First-principles data

1. ScNiCr2O6 (space group R3, rhombohedral): WC electronic DOS in a window of about ±0.2 eV centered on the Fermi energy 0.518 states/eV per atom, spin polarisation of the electronic states near the Fermi level 99.99 %, max. atomic spin moment m_s 2.413 μB
2. Ni5TlP (space group P4/mmm, tetragonal): r2SCAN+rVV10 electronic DOS in a window of about ±0.2 eV centered on the Fermi energy 0.229 states/eV per atom
3. LaY3Ag2 (space group P4/mmm, tetragonal), [110] axis strained uniaxially by +1.2%: HSE06 electronic DOS in a window of about ±0.2 eV centered on the Fermi energy 0.926 states/eV per atom, strain energy 0.639 meV atom⁻¹, uniaxial stress (+ tensile, − compressive) 0.736 GPa
4. Sn4SiGe3 (space group R3m, rhombohedral), [0001] axis strained uniaxially by +0.75%: PBEsol electronic DOS in a window of about ±0.2 eV centered on the Fermi energy 0.138 states/eV per atom, strain energy 0.333 meV atom⁻¹, uniaxial stress (+ tensile, − compressive) 0.630 GPa
5. TaPtS4 (space group P2/m), at 2 GPa: r2SCAN+D3(BJ) electronic DOS in a window of about ±0.2 eV centered on the Fermi energy 0.534 states/eV per atom
6. WRhNi2 (space group I4/mmm, tetragonal), -1.5% (100) biaxial strain: HSE06 (remark: doubtful: the average over energy may be far from the value at the Fermi level itself, and can even change the other way) electronic DOS in a window of about ±0.2 eV centered on the Fermi energy 0.463 states/eV per atom
7. PdCu8 (space group I4/mmm, tetragonal), [001] axis strained uniaxially by +1.2%: r2SCAN (remark: doubtful: the k-mesh, or the interpolation on it, may be too coarse) electronic DOS in a window of about ±0.2 eV centered on the Fermi energy 0.276 states/eV per atom
8. Y2CoIr2Rh (space group C2/m, monoclinic): LDA electronic DOS in a window of about ±0.2 eV centered on the Fermi energy 0.864 states/eV per atom
9. RuRhAl4 (space group Cmmm, orthorhombic): mBEEF electronic DOS in a window of about ±0.2 eV centered on the Fermi energy 0.516 states/eV per atom
10. Pt2SSeTe2 (space group R3m, rhombohedral): PBEsol+SOC electronic DOS in a window of about ±0.2 eV centered on the Fermi energy 0.523 states/eV per atom
11. molybdenum diphosphide (space group Cmc2_1, orthorhombic), [100] axis strained uniaxially by +0.75%: r2SCAN+D3(BJ) electronic DOS in a window of about ±0.2 eV centered on the Fermi energy 0.161 states/eV per atom, strain energy 0.777 meV atom⁻¹, uniaxial stress (+ tensile, − compressive) 2.178 GPa
12. Mn3SnGe2 (space group P6/mmm, hexagonal): LDA electronic DOS in a window of about ±0.2 eV centered on the Fermi energy 0.645 states/eV per atom, spin polarisation of the electronic states near the Fermi level 14.62 %, arithmetic mean of the Voigt and Reuss shear moduli 93.01 GPa, modulus of elasticity (Hill average) 232.0 GPa, elastic stiffness c11 281.9 GPa, elastic stiffness c12 93.90 GPa
13. Au2Al (space group Immm, orthorhombic), with the lattice vectors of Cd2Al: PBEsol electronic DOS in a window of about ±0.2 eV centered on the Fermi energy 0.381 states/eV per atom, mean carrier speed at the Fermi energy 9.794 10⁵ m/s
14. ZrTi2V6 (space group C2/m, monoclinic), with the lattice vectors of ZrTi2Nb6: PBEsol electronic DOS in a window of about ±0.2 eV centered on the Fermi energy 1.656 states/eV per atom, arithmetic mean of the Voigt and Reuss shear moduli 10.90 GPa, modulus of elasticity (Hill average) 30.72 GPa, VRH Poisson's ratio 0.409, polycrystalline longitudinal sound velocity 3.712 km s⁻¹, aggregate shear-wave velocity V_S 1.458 km s⁻¹
15. ScFe4Ga (space group F-43m, cubic), parallel (FM) spin order: PBEsol electronic DOS in a window of about ±0.2 eV centered on the Fermi energy 0.679 states/eV per atom, spin polarisation of the electronic states near the Fermi level -13.38 %, max. atomic spin moment m_s 1.650 μB
16. Hf2B3C (space group Imm2, orthorhombic), [010] axis strained uniaxially by -2%: PBEsol electronic DOS in a window of about ±0.2 eV centered on the Fermi energy 0.280 states/eV per atom, strain energy 3.512 meV atom⁻¹, uniaxial stress (+ tensile, − compressive) -6.032 GPa
17. Mn2Ni4PtPd (space group Pmmm, orthorhombic), +2.25% equibiaxial strain in (001), other strain components zero: HISS electronic DOS in a window of about ±0.2 eV centered on the Fermi energy 0.213 states/eV per atom, spin polarisation of the electronic states near the Fermi level -23.17 %, max. atomic spin moment m_s 4.496 μB
18. Ta2Cu (space group Fmmm, orthorhombic), with the lattice vectors of Ta2Au: r2SCAN electronic DOS in a window of about ±0.2 eV centered on the Fermi energy 0.731 states/eV per atom, mean carrier speed at the Fermi energy 4.729 10⁵ m/s
19. MgCd (space group P4/mmm, tetragonal): LDA electronic DOS in a window of about ±0.2 eV centered on the Fermi energy 0.321 states/eV per atom, mean carrier speed at the Fermi energy 12.57 10⁵ m/s, ΔE relative to Pmma 13.68 meV atom⁻¹, arithmetic mean of the Voigt and Reuss shear moduli 15.11 GPa, modulus of elasticity (Hill average) 41.75 GPa, VRH Poisson's ratio 0.382
20. hexagonal vanadium disilicide, -0.5% (11-20) biaxial strain: PBEsol electronic DOS in a window of about ±0.2 eV centered on the Fermi energy 0.580 states/eV per atom, strain energy 0.933 meV atom⁻¹, ⟨σ_∥⟩ (tension positive) -2.488 GPa
21. Au4Cu3 (space group Immm, orthorhombic): r2SCAN electronic DOS in a window of about ±0.2 eV centered on the Fermi energy 0.254 states/eV per atom
22. Co3Zn4 (space group R-3m, rhombohedral): LDA (remark: doubtful: the cells may differ in a second way, such as a distortion that only some of them made, so their differences needn't come from the stated change) electronic DOS in a window of about ±0.2 eV centered on the Fermi energy 1.122 states/eV per atom
23. La2Cu4P3 (space group I-4m2, tetragonal): r2SCAN electronic DOS in a window of about ±0.2 eV centered on the Fermi energy 0.485 states/eV per atom
24. Zr4NiPdP2 (space group Pm): SCAN electronic DOS in a window of about ±0.2 eV centered on the Fermi energy 0.599 states/eV per atom